Within HSE, the (001) surface of Cd4TeSeS2 [I-42m] (ending in half a plane of Cd over TeSe, from the bulk band edges) is found to have an ionization potential of 5.77 eV.